Computed values

| Compound | Case | Functional | Remark | Dissociation energy into 2 separate interstitial H atoms 4.1 Å into amorphous SiO₂ (positive if bound), Fermi level at the valence band maximum of amorphous InGaZnO₄ [eV] | E_bind (>0 if bound) with respect to 2 separate H_i at 4.1 Å inside a-SiO₂, E_F at the a-InGaZnO₄ conduction-band minimum [eV] |
|---|---|---|---|---|---|
| an O vacancy with added 2 H near the interface of amorphous SiO2 on amorphous InGaZnO4 | 5.6 Å into the amorphous SiO2 from interface 1 | HSE06 | one site in one model; the passivant doesn't stay bonded at the defect; includes a wider rearrangement of the stack; an unsure charge correction; not checked against measurements | 1.55 | 1.55 |